{"formula": "Ti20Ge9Sb3", "sg": "Pm", "xc": "r²SCAN", "calculated band gap [eV]": 0.00}
{"formula": "Sb4Te3Se3", "sg": "R3m", "case": "(11-20) surface", "xc": "r2SCAN+rVV10", "surface energy σ [J/m²]": 0.49}
{"formula": "Sr2Y4Cu2Fe2O13", "sg": "C2/c", "case": "(111) surface", "xc": "r2SCAN+U", "surface energy σ [J/m²]": 1.25}
{"formula": "Ti4SiC3 MAX phase", "xc": "isotropic Eliashberg theory in r2SCAN", "superconducting critical temperature Tc (isotropic Migdal–Eliashberg, r2SCAN) [K]": 1.9}
{"formula": "SiOS", "sg": "P212121", "xc": "HSE06", "calculated smallest direct band-gap energy Eg,dir [eV]": 5.71}
{"formula": "Ba2Hf2Ge3O12", "sg": "P21", "xc": "r²SCAN", "atomic volume [Å³ per atom]": 14.8}
{"formula": "Tl3InTeSe3", "sg": "Cm", "case": "temperature: 600, bands: hse06, carriers: electrons, doping: 19", "xc": "perturbation theory (r2SCAN)", "AMSET input high-frequency relative permittivity": 10.4}
{"formula": "Al4GeAs2Se", "sg": "P-42m", "xc": "r²SCAN", "total magnetic moment per atom [Bohr magnetons per atom]": 0.00}